Relaxed structures from a DFT study of SiH3N(CH3)2 adsorbed on Ni/Si-terminated NiSi(111) precovered with 8.6 CO per nm²

They can include metastable forms and reference structures, such as a clean host or a free molecule. Learned potentials proposed many of the starting structures, and made any amorphous part.

A slab (C12H9NNi42O10Si49), relaxed in rev-vdW-DF2 with the first 51 atoms held:
123
Lattice="12.2077 0 0 -3.6401 9.4845 0 0 0 27.5" pbc="T T F"
Si 10.925 0.632 6
Si 5.643 3.794 6
Si 0.36 6.955 6
Ni 10.224 2.833 6.214
Ni 4.942 5.995 6.214
Ni -0.341 9.156 6.214
Si 5.426 0.475 6.349
Si 0.144 3.637 6.349
Si 7.069 6.798 6.349
Si 1.746 1.488 6.425
Si 8.671 4.65 6.425
Si 3.389 7.811 6.425
Ni 3.874 2.291 6.56
Ni -1.409 5.453 6.56
Ni 5.516 8.614 6.56
Si 8.455 1.331 6.774
Si 3.172 4.492 6.774
Si -2.11 7.654 6.774
Ni 6.365 2.25 7.511
Ni 1.083 5.412 7.511
Ni 8.008 8.573 7.511
Ni -0.119 1.743 7.78
Ni 6.806 4.905 7.78
Ni 1.523 8.066 7.78
Si 9.998 2.662 8.517
Si 4.716 5.824 8.517
Si -0.567 8.985 8.517
Ni 2.372 1.702 8.731
Ni 9.297 4.863 8.731
Ni 4.015 8.025 8.731
Si 6.102 0.357 8.942
Si 4.499 2.505 8.866
Si 0.82 3.518 8.942
Si -0.783 5.667 8.866
Si 7.745 6.68 8.942
Si 6.142 8.828 8.866
Ni 8.229 1.16 9.077
Ni 2.947 4.321 9.077
Ni -2.336 7.483 9.077
Si 0.603 0.2 9.291
Si 7.528 3.361 9.291
Si 2.246 6.522 9.291
Ni 10.721 1.119 10.028
Ni 5.438 4.28 10.028
Ni 0.156 7.441 10.028
Ni 4.236 0.612 10.296
Ni -1.046 3.773 10.296
Ni 5.879 6.934 10.296
Si 2.147 1.531 11.033
Si 9.072 4.692 11.033
Si 3.789 7.854 11.033
Ni 8.356 6.857 11.204
Ni 6.683 0.577 11.279
Ni 1.388 3.744 11.31
Si 8.838 1.384 11.351
Si 5.2 2.416 11.428
Si 3.565 4.556 11.38
Si -1.706 7.675 11.399
Si 6.855 8.703 11.436
Ni 2.04 6.33 11.463
Ni 7.301 3.207 11.637
Si -0.075 5.548 11.551
Ni -3.252 9.473 11.62
Si -0.295 2.236 11.874
Si 6.493 5.42 11.895
Si 1.313 8.51 11.882
Ni 3.327 2.637 12.647
Ni 9.746 3.111 12.598
Ni 4.961 8.923 12.639
Ni -0.795 9.457 12.577
Ni -1.994 5.784 12.83
Ni 4.282 6.291 12.783
Si 8.163 6.619 13.512
Si 6.454 0.354 13.608
Si 2.168 6.569 13.715
Ni 5.853 2.608 13.823
Si 1.114 3.666 13.768
Si 0.936 0.445 13.867
Si 9.509 1.155 13.886
Si 7.9 3.816 13.868
Ni 7.41 8.825 13.864
Si 4.17 4.351 14.033
Si -1.105 7.561 13.984
Ni -0.622 2.094 14.247
Si 3.866 1.223 14.27
Ni 6.222 5.434 14.308
Si 5.352 7.574 14.344
Ni 1.034 8.533 14.289
Si -1.549 4.24 14.412
C 2.752 3.224 14.549
Ni 0.161 5.729 14.518
C 8.041 0.152 14.553
C -2.016 8.716 15.285
O 3.041 2.157 15.456
O 4.6 8.592 15.501
C 6.149 2.413 15.566
C 9.108 4.055 15.562
C 7.376 8.626 15.639
C -0.488 2.106 16.038
C 1.353 8.551 16.048
C 6.313 5.547 16.096
C -0.11 5.806 16.286
O -1.972 8.769 16.483
H 3.847 4.712 16.552
O 6.3 2.252 16.697
O 8.826 4.016 16.718
O 7.411 8.508 16.784
O -0.36 2.132 17.177
O 6.381 5.659 17.236
O 1.627 8.554 17.162
O -0.304 5.862 17.418
H 1.789 3.934 17.498
Si 3.138 4.44 17.87
H 2.737 1.671 18.165
H 4.455 1.29 18.46
H 3.09 5.761 18.565
C 3.588 1.865 18.832
N 3.88 3.289 18.901
H 5.956 3.193 19.369
H 3.338 1.477 19.837
C 5.011 3.623 19.751
H 5.136 4.712 19.82
H 4.852 3.23 20.772

A slab (C12H9NNi42O10Si49), relaxed in rev-vdW-DF2 with the first 51 atoms held:
123
Lattice="12.2077 0 0 -3.6401 9.4845 0 0 0 27.5" pbc="T T F"
Si 10.925 0.632 6
Si 5.643 3.794 6
Si 0.36 6.955 6
Ni 10.224 2.833 6.214
Ni 4.942 5.995 6.214
Ni -0.341 9.156 6.214
Si 5.426 0.475 6.349
Si 0.144 3.637 6.349
Si 7.069 6.798 6.349
Si 1.746 1.488 6.425
Si 8.671 4.65 6.425
Si 3.389 7.811 6.425
Ni 3.874 2.291 6.56
Ni -1.409 5.453 6.56
Ni 5.516 8.614 6.56
Si 8.455 1.331 6.774
Si 3.172 4.492 6.774
Si -2.11 7.654 6.774
Ni 6.365 2.25 7.511
Ni 1.083 5.412 7.511
Ni 8.008 8.573 7.511
Ni -0.119 1.743 7.78
Ni 6.806 4.905 7.78
Ni 1.523 8.066 7.78
Si 9.998 2.662 8.517
Si 4.716 5.824 8.517
Si -0.567 8.985 8.517
Ni 2.372 1.702 8.731
Ni 9.297 4.863 8.731
Ni 4.015 8.025 8.731
Si 6.102 0.357 8.942
Si 4.499 2.505 8.866
Si 0.82 3.518 8.942
Si -0.783 5.667 8.866
Si 7.745 6.68 8.942
Si 6.142 8.828 8.866
Ni 8.229 1.16 9.077
Ni 2.947 4.321 9.077
Ni -2.336 7.483 9.077
Si 0.603 0.2 9.291
Si 7.528 3.361 9.291
Si 2.246 6.522 9.291
Ni 10.721 1.119 10.028
Ni 5.438 4.28 10.028
Ni 0.156 7.441 10.028
Ni 4.236 0.612 10.296
Ni -1.046 3.773 10.296
Ni 5.879 6.934 10.296
Si 2.147 1.531 11.033
Si 9.072 4.692 11.033
Si 3.789 7.854 11.033
Ni 8.365 6.87 11.205
Ni 6.693 0.589 11.276
Ni 1.393 3.734 11.282
Si 8.852 1.389 11.354
Si 5.217 2.423 11.425
Si 3.568 4.563 11.368
Si -1.699 7.694 11.408
Si 6.865 8.704 11.427
Si -0.129 5.547 11.494
Ni 7.323 3.208 11.632
Ni 1.988 6.314 11.555
Ni -3.246 9.475 11.612
Si -0.319 2.214 11.841
Si 6.546 5.423 11.873
Si 1.314 8.545 11.862
Ni 3.327 2.637 12.626
Ni 9.775 3.117 12.601
Ni 4.983 8.932 12.637
Ni -0.764 9.482 12.579
Ni 4.393 6.311 12.712
Ni -1.997 5.793 12.838
Si 8.187 6.625 13.523
Si 6.514 0.385 13.61
Si 1.202 3.469 13.654
Si 2.451 6.878 13.717
Ni 5.947 2.633 13.826
Si 0.98 0.437 13.853
Si 9.555 1.161 13.883
Si 7.976 3.86 13.866
Si 4.252 4.335 13.926
Ni 7.458 8.836 13.869
Ni 0.429 5.68 13.972
Si -1.035 7.554 13.976
Si 3.942 1.278 14.26
Ni -0.575 2.096 14.256
Ni 6.257 5.428 14.312
Si 5.433 7.58 14.33
Ni 1.071 8.608 14.295
Si -1.469 4.28 14.399
C 8.094 0.159 14.561
C 2.825 3.276 14.56
C -1.96 8.72 15.275
O 3.134 2.206 15.456
C 9.158 4.096 15.543
O 4.657 8.586 15.49
C 6.237 2.403 15.569
C 7.433 8.623 15.643
C 0.94 5.521 15.669
C -0.42 2.133 16.047
C 6.195 5.489 16.103
C 1.225 8.632 16.075
O -1.923 8.825 16.47
O 6.362 2.215 16.699
O 8.848 4.053 16.693
O 1.318 5.37 16.748
H -1.433 6.126 16.842
O 7.464 8.483 16.786
O -0.254 2.187 17.181
O 6.1 5.539 17.246
O 1.413 8.683 17.206
Si -1.776 6.049 18.316
H 8.986 6.394 18.427
H -1.456 4.66 18.75
H -0.574 9.201 19.084
H -2.274 8.683 19.189
N -0.884 7.107 19.341
H 1.233 7.31 19.474
C -1.265 8.49 19.575
H 0.596 5.668 19.759
C 0.398 6.737 19.916
H -1.258 8.708 20.659
H 0.401 6.931 21.005

A slab (C12H9NNi42O10Si49), relaxed in rev-vdW-DF2 with the first 51 atoms held:
123
Lattice="12.2077 0 0 -3.6401 9.4845 0 0 0 27.5" pbc="T T F"
Si 10.925 0.632 6
Si 5.643 3.794 6
Si 0.36 6.955 6
Ni 10.224 2.833 6.214
Ni 4.942 5.995 6.214
Ni -0.341 9.156 6.214
Si 5.426 0.475 6.349
Si 0.144 3.637 6.349
Si 7.069 6.798 6.349
Si 1.746 1.488 6.425
Si 8.671 4.65 6.425
Si 3.389 7.811 6.425
Ni 3.874 2.291 6.56
Ni -1.409 5.453 6.56
Ni 5.516 8.614 6.56
Si 8.455 1.331 6.774
Si 3.172 4.492 6.774
Si -2.11 7.654 6.774
Ni 6.365 2.25 7.511
Ni 1.083 5.412 7.511
Ni 8.008 8.573 7.511
Ni -0.119 1.743 7.78
Ni 6.806 4.905 7.78
Ni 1.523 8.066 7.78
Si 9.998 2.662 8.517
Si 4.716 5.824 8.517
Si -0.567 8.985 8.517
Ni 2.372 1.702 8.731
Ni 9.297 4.863 8.731
Ni 4.015 8.025 8.731
Si 6.102 0.357 8.942
Si 4.499 2.505 8.866
Si 0.82 3.518 8.942
Si -0.783 5.667 8.866
Si 7.745 6.68 8.942
Si 6.142 8.828 8.866
Ni 8.229 1.16 9.077
Ni 2.947 4.321 9.077
Ni -2.336 7.483 9.077
Si 0.603 0.2 9.291
Si 7.528 3.361 9.291
Si 2.246 6.522 9.291
Ni 10.721 1.119 10.028
Ni 5.438 4.28 10.028
Ni 0.156 7.441 10.028
Ni 4.236 0.612 10.296
Ni -1.046 3.773 10.296
Ni 5.879 6.934 10.296
Si 2.147 1.531 11.033
Si 9.072 4.692 11.033
Si 3.789 7.854 11.033
Ni 8.357 6.859 11.207
Ni 6.681 0.579 11.284
Si 8.838 1.385 11.35
Ni 1.388 3.739 11.299
Si 5.196 2.418 11.432
Si 3.561 4.553 11.377
Si -1.703 7.678 11.402
Si 6.86 8.704 11.433
Ni 2.04 6.33 11.461
Ni 7.304 3.207 11.634
Si -0.071 5.543 11.565
Ni -3.248 9.474 11.625
Si -0.297 2.234 11.869
Si 6.501 5.419 11.891
Si 1.309 8.51 11.879
Ni 9.747 3.112 12.6
Ni 4.966 8.921 12.634
Ni -0.792 9.463 12.584
Ni 3.313 2.641 12.655
Ni -1.993 5.783 12.831
Ni 4.295 6.291 12.767
Si 8.161 6.616 13.517
Si 6.459 0.337 13.608
Si 2.201 6.596 13.713
Ni 5.876 2.593 13.815
Si 1.145 3.637 13.772
Si 0.945 0.445 13.88
Si 9.512 1.154 13.88
Si 7.907 3.828 13.868
Ni 7.417 8.827 13.864
Si 4.192 4.333 13.998
Si -1.096 7.556 13.985
Ni -0.62 2.097 14.243
Si 3.884 1.228 14.27
Ni 6.21 5.429 14.31
Si 5.364 7.573 14.334
Ni 1.033 8.53 14.294
Si -1.546 4.244 14.412
C 8.048 0.144 14.55
Ni 0.194 5.711 14.463
C 2.78 3.24 14.596
C -2.02 8.696 15.287
O 3.081 2.153 15.475
C 6.219 2.376 15.549
O 4.611 8.584 15.496
C 9.107 4.11 15.561
C 7.376 8.632 15.639
C -0.548 2.134 16.032
C 6.225 5.554 16.098
C 1.286 8.591 16.064
C 0.125 5.672 16.249
O -1.986 8.721 16.487
O 6.399 2.184 16.67
O 8.808 4.139 16.713
O 7.406 8.515 16.785
H 3.059 4.677 17.001
O -0.479 2.187 17.177
O 6.202 5.695 17.237
O 1.502 8.638 17.19
O 0.135 5.601 17.397
H 1.635 1.25 18.383
H 3.4 1.468 18.398
H 4.743 3.619 18.354
Si 3.398 4.254 18.413
C 2.475 1.688 18.949
N 2.324 3.121 19.141
H 3.392 5.497 19.238
H 0.224 3.224 19.473
H 2.526 1.171 19.926
C 1.18 3.507 19.947
H 1.171 4.594 20.107
H 1.221 3.013 20.936

A slab (C12H9NNi42O10Si49), relaxed in rev-vdW-DF2 with the first 51 atoms held:
123
Lattice="12.2077 0 0 -3.6401 9.4845 0 0 0 27.5" pbc="T T F"
Si 10.925 0.632 6
Si 5.643 3.794 6
Si 0.36 6.955 6
Ni 10.224 2.833 6.214
Ni 4.942 5.995 6.214
Ni -0.341 9.156 6.214
Si 5.426 0.475 6.349
Si 0.144 3.637 6.349
Si 7.069 6.798 6.349
Si 1.746 1.488 6.425
Si 8.671 4.65 6.425
Si 3.389 7.811 6.425
Ni 3.874 2.291 6.56
Ni -1.409 5.453 6.56
Ni 5.516 8.614 6.56
Si 8.455 1.331 6.774
Si 3.172 4.492 6.774
Si -2.11 7.654 6.774
Ni 6.365 2.25 7.511
Ni 1.083 5.412 7.511
Ni 8.008 8.573 7.511
Ni -0.119 1.743 7.78
Ni 6.806 4.905 7.78
Ni 1.523 8.066 7.78
Si 9.998 2.662 8.517
Si 4.716 5.824 8.517
Si -0.567 8.985 8.517
Ni 2.372 1.702 8.731
Ni 9.297 4.863 8.731
Ni 4.015 8.025 8.731
Si 6.102 0.357 8.942
Si 4.499 2.505 8.866
Si 0.82 3.518 8.942
Si -0.783 5.667 8.866
Si 7.745 6.68 8.942
Si 6.142 8.828 8.866
Ni 8.229 1.16 9.077
Ni 2.947 4.321 9.077
Ni -2.336 7.483 9.077
Si 0.603 0.2 9.291
Si 7.528 3.361 9.291
Si 2.246 6.522 9.291
Ni 10.721 1.119 10.028
Ni 5.438 4.28 10.028
Ni 0.156 7.441 10.028
Ni 4.236 0.612 10.296
Ni -1.046 3.773 10.296
Ni 5.879 6.934 10.296
Si 2.147 1.531 11.033
Si 9.072 4.692 11.033
Si 3.789 7.854 11.033
Ni 8.357 6.858 11.203
Ni 6.681 0.578 11.287
Ni 1.386 3.745 11.309
Si 8.839 1.381 11.353
Si 5.197 2.417 11.432
Si 3.562 4.554 11.378
Si -1.705 7.678 11.397
Si 6.858 8.703 11.436
Ni 2.04 6.329 11.462
Ni 7.304 3.204 11.634
Si -0.075 5.549 11.55
Ni -3.25 9.473 11.622
Si -0.292 2.237 11.876
Si 6.501 5.419 11.891
Si 1.311 8.507 11.88
Ni 9.751 3.108 12.595
Ni 4.965 8.918 12.641
Ni -0.792 9.463 12.578
Ni 3.314 2.642 12.652
Ni -1.994 5.784 12.825
Ni 4.289 6.288 12.776
Si 8.164 6.62 13.513
Si 6.459 0.329 13.614
Si 2.182 6.569 13.721
Ni 5.877 2.586 13.817
Si 1.143 3.668 13.789
Si 0.941 0.452 13.867
Si 9.515 1.153 13.889
Si 7.911 3.813 13.867
Ni 7.414 8.826 13.867
Si 4.2 4.328 14
Si -1.107 7.562 13.975
Si 3.884 1.222 14.262
Ni -0.612 2.101 14.251
Ni 6.229 5.427 14.306
Si 5.354 7.565 14.343
Ni 1.029 8.52 14.289
Si -1.539 4.242 14.403
Ni 0.166 5.738 14.511
C 8.048 0.143 14.557
C 2.782 3.237 14.59
C -2.027 8.705 15.279
O 3.075 2.14 15.463
O 4.608 8.582 15.505
C 6.193 2.381 15.558
C 9.124 4.062 15.56
C 7.369 8.64 15.643
C -0.471 2.126 16.042
C 6.328 5.549 16.09
C 1.259 8.607 16.063
C -0.161 5.818 16.272
H 3.38 5.704 16.375
O -1.993 8.742 16.477
O 6.352 2.204 16.685
O 8.843 4.032 16.715
O 7.395 8.533 16.789
O -0.334 2.173 17.18
O 6.403 5.679 17.228
O 1.448 8.678 17.192
H 1.832 4.077 17.398
O -0.418 5.878 17.391
Si 3.057 4.896 17.604
H 4.209 3.955 17.813
H 4.15 7.44 18.142
N 2.748 6.033 18.856
C 3.648 7.154 19.079
H 3.08 8.031 19.433
H 1.226 4.885 19.753
H 4.428 6.927 19.833
C 1.917 5.703 20.002
H 1.312 6.579 20.297
H 2.515 5.394 20.882
